YCuS2 (Pnma, no. 62), hole self-trapping by DFT-r2SCAN (remark: no self-trapped carrier was found) => polaron self-trapping energy 0.00 eV
Sc11Nb3O24 (P1, no. 1), fluorine incorporated on the oxygen sublattice (F_{O}), at (0.31, 0.76, 0.12) on Wyckoff site 1a, growth optimized to form this defect by r²SCAN with HSE06 band edges (remark: further charges may be stable) => formation energy at the VBM for charge state +1 -3.25 eV